Formula  Symmetry  System  Theory  Result
Sn2Si2CGe3  Cmm2  P substituting for C (next to 4 Sn), 25% P  GGA-PBEsol  unit-cell edge length a 8.066 Å; unit-cell parameter b 15.63 Å; unit-cell parameter c 5.538 Å; ⟨dNN⟩ (dopant site, 4-fold coordination) 2.569 Å; relative change in volume per atom 2.677 %
beta-MoGe2  I4/mmm  Re substituting for Ge, 1 in 18  r²SCAN  unit-cell edge length a 3.328 Å; unit-cell parameter c 8.241 Å; ⟨dNN⟩ (dopant site, 10-fold coordination) 2.691 Å; relative change in volume per atom 1.141 %
CuRh2Si  No. 123  -  r²SCAN  unit-cell edge length a 2.876 Å; unit-cell parameter c 6.094 Å
Cu2O3  No. 43  substitutional zinc impurity at the copper site, sublattice concentration 1/12  r²SCAN  unit-cell edge length a 9.600 Å; unit-cell parameter b 12.05 Å; unit-cell parameter c 3.423 Å; ⟨dNN⟩ (dopant site, 4-fold coordination) 2.016 Å; relative change in volume per atom 0.993 %
Mo3S2Te6Ti  No. 6  -  rVV10  unit-cell edge length a 6.144 Å; unit-cell parameter b 3.523 Å; unit-cell parameter c 13.96 Å
Mo3Se6Te2W  No. 187  substitutional antimony impurity at the tellurium site, sublattice concentration 1/6  r2SCAN+D3(BJ)  unit-cell edge length a 3.341 Å; unit-cell parameter c 26.72 Å; ⟨dNN⟩ (dopant site, 3-fold coordination) 2.773 Å; relative change in volume per atom -0.483 %
Ir5Sc4Ti  No. 123  substitutional vanadium impurity at the titanium site, sublattice concentration 1/4  GGA-PBEsol  unit-cell edge length a 3.075 Å; unit-cell parameter c 16.80 Å; ⟨dNN⟩ (dopant site, 8-fold coordination) 2.645 Å; relative change in volume per atom -0.305 %
zinc-blende HgSe  -  substitutional iron impurity at the mercury site, sublattice concentration 1/27  r²SCAN  unit-cell edge length a 6.166 Å; ⟨dNN⟩ (dopant site, 4-fold coordination) 2.463 Å; relative change in volume per atom -0.929 %
BaPdCuGa2  P4/nmm  -  r²SCAN  unit-cell edge length a 4.368 Å; unit-cell parameter c 11.12 Å; density 6.995 g/cm3; mean distance to the closest neighbouring atom 2.701 Å; minimum interatomic distance 2.515 Å
AlIn2PSb2  No. 8  -  r²SCAN  unit-cell edge length a 14.47 Å; unit-cell parameter b 4.361 Å; unit-cell parameter c 12.38 Å
AgSc4Zn  No. 123  substitutional cadmium impurity at the zinc site, sublattice concentration 1/4  r²SCAN  unit-cell edge length a 3.306 Å; unit-cell parameter c 11.91 Å; ⟨dNN⟩ (dopant site, 8-fold coordination) 2.968 Å; relative change in volume per atom 1.382 %
Nb5Ti  No. 12  substitutional zirconium impurity at the titanium site, sublattice concentration 1/4  r²SCAN  unit-cell edge length a 4.676 Å; unit-cell parameter b 13.98 Å; unit-cell parameter c 3.317 Å; ⟨dNN⟩ (dopant site, 8-fold coordination) 2.934 Å; relative change in volume per atom 1.282 %
Co4IrAl5  C2/m  -  r²SCAN  unit-cell edge length a 7.016 Å; unit-cell parameter b 4.049 Å; unit-cell parameter c 8.602 Å; density 7.950 g/cm3; mean distance to the closest neighbouring atom 2.435 Å; mean Ir–neighbor distance (8 nearest neighbors) 2.514 Å
Fe3Ni  No. 139  substitutional gold impurity at the nickel site, sublattice concentration 1/9  r²SCAN  unit-cell edge length a 3.484 Å; unit-cell parameter c 7.835 Å; ⟨dNN⟩ (dopant site, 12-fold coordination) 2.634 Å; relative change in volume per atom 1.848 %
PtSSe  No. 164  -  r2SCAN+D3(BJ)  unit-cell edge length a 3.637 Å; density 8.557 g/cm3; mean distance to the closest neighbouring atom 2.440 Å; mean interlayer distance 5.185 Å
O3SnSr  No. 74  substitutional titanium impurity at the strontium site, sublattice concentration 1/8  r²SCAN  unit-cell edge length a 5.753 Å; unit-cell parameter b 7.906 Å; unit-cell parameter c 5.849 Å; ⟨dNN⟩ (dopant site, 5-fold coordination) 1.977 Å; relative change in volume per atom 0.285 %